orthorhombic intermetallic TaTi$_4$Tl$_3$ in Cmmm, No. 65 / PET-OMat-S (machine-learned potential) (remark: doubtful: the cell and its end members may not have kept one structure) / mixing energy relative to Ti$_5$Tl$_3$ and Ta$_5$Tl$_3$ in the Cmmm structure -74.63 meV atom⁻¹